Calculated properties

Crystal & Symmetry & System & Functional & avg. 1NN radial relaxation around the defect (+ outward, − inward) [Å] & Maximum host-atom displacement [Å] \\
\hline
TiTaMo$_{2}$Al$_{8}$ & Imm2 & V$_{\mathrm{Al}}^{×}$ (next to 6 Al, 3 Mo, 1 Ta and 2 Ti), supercell size: 36 atoms & r2SCAN & -0.022 & 0.136 \\
Mg8Pt2Bi3 & Cmmm & neutral Bi vacancy (11-fold site), 26-atom cell & r2SCAN & 0.002 & 0.625 \\